Simulation summary

As1 Cr1 Sb4 Zr10 in C2, monoclinic, neutral arsenic-on-antimony antisite (AsSb), 32 atoms per supercell / r2SCAN meta-GGA / mean outward NN displacement Δr around the defect: -0.055 Å / maximum atomic displacement in the host lattice: 0.109 Å
Bi1 Ni1 Zr1 in Cmcm, orthorhombic, atomically thin sheet, 1L / HSE06+D3(BJ) (remark: doubtful) / work function: 4.26 eV
Ag1 Mg1 P1 in F-43m, cubic, neutral phosphorus-on-magnesium antisite (PMg), 24 atoms per supercell / HSE06 hybrid DFT / calculated largest gap near EF: 0.345 eV / calculated gap between the highest occupied and lowest unoccupied levels: 0.000 eV
Nb3Si2 in P4/mbm, Pb substituting for Si, 1 in 12 / PET-MAD-S 1.6 (machine-learned potential) / substitution energy E_sub: 3.37 eV
LaFeCoB2 in I-4m2 / DFT (PBEsol) / B0: 142 GPa
(100)-oriented Al1 As2 B1 surface in P-4m2, tetragonal, film thickness 9.1 Å / DFT (PBEsol) / surface energy σ: 0.89 J/m2
(110)-oriented Ag1 F6 Ni1 Rb2 surface in Fm-3m, cubic, film thickness 11.9 Å / r2SCAN+rVV10 / work function: 5.97 eV
Hg3ZnSe2Te2 in R3m, (11-20) surface, 6.6 Å film / HSE06 hybrid DFT (remark: doubtful: it includes the strain energy of another functional's geometry) / surface energy σ: 0.14 J/m2
In5Sn6 in C2/m, (110) surface, 10.8 Å film / HSE06 hybrid DFT / work function: 4.03 eV
Ge1 S2 Se2 Si1 in P2_1, monoclinic / r2SCAN+D3(BJ) (remark: doubtful) / orientationally averaged effective hole mass (harmonic average): 2.194 m0
Ti2ZnN MAX phase / DFT (PBEsol) / N(E) within ~0.4 eV of EF: 0.546 states/eV per atom
NbW2Pt2Si6 in Cm / HSE06 hybrid DFT / volume: 14.4 A^3/atom
Hf2ZrTiSe8 in P2/m, sheet, 2 layers / rVV10 / E_vac − E_VBM: 5.55 eV
Co2 Fe1 Ti3 in P4/mmm, tetragonal / r2SCAN meta-GGA (remark: doubtful) / net magnetization: 0.30 Bohr magnetons per atom
Ga6 S1 Se5, neutral vacant gallium site (VGa) (site 1 of 6) in a sheet, relative to the pure elements, supercell of 36 atoms / DFT (PBEsol) / energy of formation: 2.72 eV
Co1 Pt4 in I4/m, tetragonal / HSE06 hybrid DFT / N(E) within ~0.2 eV of EF: 0.425 states/eV per atom / spin polarization P close to the Fermi level: -39.06 % / highest spin magnetic moment among all atomic sites: 2.467 μ_B